Computed values

TASK predicts that PbVO2(SeO3)F (space group Pbca) (on the r2SCAN structure) has a calculated minimum direct band gap of 3.37 eV.